gas-phase abstraction Pt(CH3)3Cp + NH2 → Pt(CH2)(CH3)2Cp + NH3 | ωB97X-D3(BJ) | net atomic charge of Pt in the first product by Hirshfeld partitioning 0.50 e | d(N–H) of the new bond in the second product 1.01 angstrom | MBO of the newly formed N–H bond in product 2 1.00 | Hirshfeld charge on N in the second product -0.33 e